3C-SiC in F-43m, Sc on Si's site, in its lowest form at each charge
functional: DD-r2SCAN
remark: not checked against measurements
(1-/0) defect level above the top of the valence band: 0.75 eV
pressure coefficient of ε(0/-1) − EV: 4 meV/GPa
linear pressure coefficient of E_CBM − ε(0/-1): -6 meV/GPa
observed: SiC (6H, P63mc): defect level above the valence band 0.24 eV (for Sc, acceptor)